Simulation summary

W$_{2}$SSe$_{3}$ (space group #25), neutral v$_{\mathrm{S}}$, 24-atom host supercell, chemical potentials taken from the elemental phases by r²SCAN+D3(BJ) => defect formation energy 3.79 eV
Zn$_{5}$PtY$_{6}$ (space group #65), (010) surface, film 14.9 angstroms in thickness by HSE12s => work function Φ 3.58 eV
AlFeO$_{4}$ (space group #109), neutral Fe$_{\mathrm{Al}}$, simulation box of 36 atoms by WC (remark: not the ground state) => total magnetic moment per cell 19 μB, maximum site-projected spin moment 2.053 μB
monoclinic double perovskite NbScSr$_{2}$O$_{6}$, Cl$_{\mathrm{O}}$ (site 2 of 3), 1/24 substitution by r²SCAN (remark: doubtful) => total magnetic moment per cell 0.145 μB, maximum site-projected spin moment 0.020 μB
AlPt$_{5}$ (space group #12), (100) surface, film 11.5 angstroms in thickness by BEEF-vdW => work function Φ 5.54 eV
CoK$_{2}$CsO$_{2}$ (space group #139), Rb$_{\mathrm{Cs}}$, 1/5 substitution by r²SCAN+rVV10 => substitution energy 0.15 eV
SrY2O4 (space group Fd-3m), Ca substituting for Y, 1 in 8 by r²SCAN-L => total magnetic moment per cell 0.920 μB, maximum site-projected spin moment 0.094 μB
SrPd2Au4 (space group I4/mmm) by PBEsol => wavenumber of the lowest-lying optical phonon at the Brillouin zone centre (negative if imaginary) 47.68 cm⁻¹